First-principles data

crystal & case & method & remark & result \\
\hline
N diffusion along the coincidence interface of Ru(0001) with Ti(0001) & matched at 16:13 surface cells, rotated by 13.9°, Ti strained by 2.2% and 2.2% & RPBE & the same calculation in r2SCAN missed its lab check; an idealized interface; the defect probably lies lower away from the interface & activation energy for migration of interstitial N along [2-1-10] 0.42 eV; activation energy for migration of interstitial N along [01-10] 0.42 eV \\
N diffusion along the Σ5 (210)[001] symmetric tilt grain boundary in fcc Au & - & DFT (r2SCAN) & this method missed its lab check; may depend on the cell's width & activation energy for migration of interstitial N along [1-20] 0.52 eV \\